Calculated properties

HSE06 run on Ag1 P1 S3 in C2/m finished: high-frequency relative permittivity = 5.20, real part of the refractive index = 2.28, birefringence = 0.278, reflectivity below the band gap = 0.152, electronic polarizability volume = 15.5 Å³ per formula unit
r2SCAN run on 2H-YCuO2 in P6_3/mmc finished: high-frequency relative permittivity = 4.64, vibrational part of the static dielectric constant = 5.69, real part of the refractive index = 2.15, birefringence = 0.156, reflectivity below the band gap = 0.134, electronic polarizability volume = 8.01 Å³ per formula unit
HSE06 run on Cl3 In1 in C2/m finished: high-frequency relative permittivity = 3.11, real part of the refractive index = 1.76, birefringence = 0.107, reflectivity below the band gap = 0.076, electronic polarizability volume = 10.4 Å³ per formula unit
HSE06 run on Ba4Se3S in R-3m finished: high-frequency relative permittivity = 4.59, real part of the refractive index = 2.14, birefringence = 0.001, reflectivity below the band gap = 0.132, electronic polarizability volume = 36.6 Å³ per formula unit